trigonal ZnCd2Te3 (P3m1) was studied in DFT (r2SCAN) (remark: doubtful), where its direction-averaged optical dielectric constant equals 7.697 and its direction-averaged n(0) equals 2.774.
cubic CsKTe (F-43m) was studied in DFT (r2SCAN), where its direction-averaged optical dielectric constant equals 3.276, its direction-averaged n(0) equals 1.810 and its signed birefringence (n_ε − n_ω) equals 0.000.
monoclinic K2ScSbTeS3 (Pm) was studied in DFT-PBEsol, where its direction-averaged optical dielectric constant equals 8.101 and its direction-averaged n(0) equals 2.846.
alpha-Zn2V2O7 (C2/c) (+0.75% shear strain between [010] and [100]) was studied in r²SCAN+D3(BJ), where its direction-averaged optical dielectric constant equals 4.149 and its direction-averaged n(0) equals 2.037.
monoclinic Mo3WO12 (Cm) (-2.4% biaxial strain in the (001) plane) was studied in DFT-PBEsol (remark: doubtful), where its direction-averaged optical dielectric constant equals 6.129 and its direction-averaged n(0) equals 2.476.
Within DFT-PBEsol, rhombohedral Zn2Al3InO8 (R-3m) is found to have a direction-averaged optical dielectric constant of 3.814, a direction-averaged n(0) of 1.953 and a signed birefringence (n_ε − n_ω) of 0.085.
monoclinic Na2SnCl4F2 (C2/m) was studied in SG4, where its direction-averaged optical dielectric constant equals 2.721 and its direction-averaged n(0) equals 1.650.
hexagonal RbAuI2 (P63/mmc) was studied in DFT (r2SCAN), where its direction-averaged optical dielectric constant equals 2.507, its direction-averaged n(0) equals 1.583 and its signed birefringence (n_ε − n_ω) equals 0.321.
Within DFT-PBEsol, cubic IrAsSe (P213) is found to have a direction-averaged optical dielectric constant of 17.10, a direction-averaged n(0) of 4.135 and a signed birefringence (n_ε − n_ω) of 0.000.
Within DFT (r2SCAN), Sr2SnO2S2 (C2/m) is found to have a direction-averaged optical dielectric constant of 4.688 and a direction-averaged n(0) of 2.165.
Within r²SCAN+D4, orthorhombic Cs2InGaH4 (Amm2) (remark: doubtful) is found to have a direction-averaged optical dielectric constant of 5.573 and a direction-averaged n(0) of 2.361.
Within r²SCAN+D3(BJ), rhombohedral Ca2AuO2Br (R-3m) is found to have a direction-averaged optical dielectric constant of 4.029, a direction-averaged n(0) of 2.007 and a signed birefringence (n_ε − n_ω) of -0.038.
rhombohedral calcium metastannate (R-3) (-1% biaxial strain in the (0001) plane) was studied in r²SCAN+D3(BJ)-ATM, where its direction-averaged optical dielectric constant equals 3.554, its direction-averaged n(0) equals 1.885 and its signed birefringence (n_ε − n_ω) equals -0.071.
CaAg2Se2 (P-3m1) was studied in AK13, where its direction-averaged optical dielectric constant equals 6.212 and its direction-averaged n(0) equals 2.492.
Within DFT-PBEsol, tetragonal MgZn3O4 (P-4m2) (remark: doubtful) is found to have a direction-averaged optical dielectric constant of 4.477 and a direction-averaged n(0) of 2.116.
tetragonal NaCuC2 (P4/mmm) (+2% biaxial strain in the (110) plane) was studied in DFT (r2SCAN) (remark: doubtful), where its direction-averaged optical dielectric constant equals 4.339 and its direction-averaged n(0) equals 2.083.
trigonal RbHgInF6 (P312) was studied in DFT (LDA), where its direction-averaged optical dielectric constant equals 2.264, its direction-averaged n(0) equals 1.505 and its signed birefringence (n_ε − n_ω) equals -0.115.
Within r²SCAN+D4, Mg3ZnSe4 (Amm2) (+2% biaxial strain in the (010) plane) is found to have a direction-averaged optical dielectric constant of 4.531 and a direction-averaged n(0) of 2.129.
Y4AlGa3O12 (P-1) was studied in DFT-PBEsol, where its direction-averaged optical dielectric constant equals 4.462 and its direction-averaged n(0) equals 2.112.
Within AM05, orthorhombic Be4TeSe3 (Amm2) is found to have a direction-averaged optical dielectric constant of 6.184 and a direction-averaged n(0) of 2.487.
Within DFT-PBEsol, trigonal K6O2Te (P-31m) (remark: doubtful) is found to have a direction-averaged optical dielectric constant of 3.472 and a direction-averaged n(0) of 1.863.
Ga3AlP2As2 (R3m) (+3% biaxial strain in the (11-20) plane, other dimensions held) was studied in DFT (r2SCAN) (remark: doubtful), where its direction-averaged optical dielectric constant equals 10.17 and its direction-averaged n(0) equals 3.189.
monoclinic Li2InRhO4 (P2/m) was studied in N12 (remark: doubtful), where its direction-averaged optical dielectric constant equals 5.204 and its direction-averaged n(0) equals 2.281.
Within DFT-PBEsol, tetragonal KAuSe2 (P4/mbm) (-1% biaxial strain in the (100) plane) (remark: doubtful) is found to have a direction-averaged optical dielectric constant of 8.169 and a direction-averaged n(0) of 2.858.